Computed values

We ran DFT-LDA on the Ge_Bi defect in rhombohedral bismuth (1 out of 32) (remark: doubtful) and found that its average DOS within approximately ±0.4 eV of the Fermi level is 0.292 states/eV per atom.
When La2 Mn2 O3 Se2(100) surface in I4/mmm, No. 139 (8.1 Å thick layer) is calculated with DFT (PBEsol) (remark: not the ground state), the net spin moment is 0.81 μB/atom.